Crystal & Symmetry & Method & Result \\
\hline
IrGe & F-43m & r²SCAN & bulk modulus K 138 GPa \\
monoclinic Ru$_{6}$Al$_{4}$SiGe & No. 12 & TPSS & R at 589 nm 30.85 %; refractive index at 589 nm 2.774; optical constant k at λ = 589 nm 1.343; refractive index at 193 nm 2.865; optical constant k at λ = 193 nm 1.626 \\